{"compound": "BaNi2P4", "space_group": "Cccm", "system": "(101) slab, without spin polarization", "method": "DFT-PBEsol", "surface energy σ [J/m²]": 0.78}
{"compound": "K3SbO", "space_group": "P-1", "system": "(100) slab", "method": "r2SCAN+rVV10", "surface energy σ [J/m²]": 0.35}
{"compound": "Au5Bi2Sb4", "space_group": "P-3m1", "system": "(01-13) slab", "method": "r2SCAN+D4", "remark": "perhaps lowered by a distortion", "surface energy σ [J/m²]": 0.57}
{"compound": "NiPbBi2", "space_group": "Pnma", "system": "(103) slab, without spin polarization", "method": "DFT-PBEsol", "surface energy σ [J/m²]": 0.28}
{"compound": "VWC2", "space_group": "P6_3/mmc", "system": "(10-10) slab", "method": "DFT (r2SCAN)", "surface energy σ [J/m²]": 2.76}
{"compound": "Mg7MoInSn7Sb16", "space_group": "P1", "system": "(011) surface", "method": "r2SCAN+rVV10", "surface energy σ [J/m²]": 0.54}
{"compound": "NdCuCl4", "space_group": "I4_1/a", "system": "(100) slab", "method": "r2SCAN+rVV10", "surface energy σ [J/m²]": 0.37}
{"compound": "Ga2Te3", "space_group": "C222_1", "system": "(010) slab", "method": "r2SCAN+rVV10", "surface energy σ [J/m²]": 0.46}
{"compound": "TaNbN2", "space_group": "P6_3mc", "system": "(10-11) slab", "method": "DFT (r2SCAN)", "surface energy σ [J/m²]": 2.73}
{"compound": "Cs2MgTiO4", "space_group": "Pca2_1", "system": "(012) slab", "method": "r2SCAN+rVV10", "surface energy σ [J/m²]": 0.68}
{"compound": "TiAuGa2", "space_group": "P4/mmm", "system": "(101) slab", "method": "DFT (r2SCAN)", "surface energy σ [J/m²]": 1.35}
{"compound": "Nb6Tc7Al", "space_group": "R-3", "system": "(01-12) surface", "method": "DFT (r2SCAN)", "surface energy σ [J/m²]": 3.12}
{"compound": "HfZr2O6", "space_group": "Pbca", "system": "(100) slab", "method": "DFT (r2SCAN)", "surface energy σ [J/m²]": 1.73}
{"compound": "MnFeCo2", "space_group": "P4/mmm", "system": "(100) surface", "method": "DFT (r2SCAN)", "surface energy σ [J/m²]": 2.61}
{"compound": "NaCaPt6Ag2B2", "space_group": "P6/mmm", "system": "(10-12) surface", "method": "DFT (r2SCAN)", "surface energy σ [J/m²]": 1.36}
{"compound": "PbMgO3", "space_group": "R-3", "system": "(01-15) slab", "method": "DFT (r2SCAN)", "surface energy σ [J/m²]": 1.15}
{"compound": "Sr2HfSiO6", "space_group": "Fm-3m", "system": "(110) slab", "method": "DFT (r2SCAN)", "surface energy σ [J/m²]": 1.68}
{"compound": "Al4O2(BO4)(BO3)", "space_group": "Cmc2_1", "system": "(010) slab", "method": "DFT (r2SCAN)", "surface energy σ [J/m²]": 0.53}
{"compound": "SrBe3O4", "space_group": "P-62c", "system": "(10-13) surface", "method": "DFT (r2SCAN)", "surface energy σ [J/m²]": 1.38}
{"compound": "Pb3Ru3O11", "space_group": "Pn-3", "system": "(100) slab", "method": "DFT (r2SCAN)", "surface energy σ [J/m²]": 0.72}
{"compound": "Rb4Ag2H3I4F5", "space_group": "P1", "system": "(-111) slab", "method": "r2SCAN+rVV10", "remark": "perhaps lowered by a distortion", "surface energy σ [J/m²]": 0.26}
{"compound": "Ga2O3", "space_group": "P6_3/mmc", "system": "(0001) slab", "method": "DFT (r2SCAN)", "remark": "may be polar", "surface energy σ [J/m²]": 1.93}
{"compound": "Cs8TlPb8Br23", "space_group": "Cm", "system": "(10-1) slab", "method": "r2SCAN+rVV10", "surface energy σ [J/m²]": 0.22}
{"compound": "Ca2HfSiO6", "space_group": "P2_1/c", "system": "(11-2) slab", "method": "DFT (r2SCAN)", "surface energy σ [J/m²]": 1.40}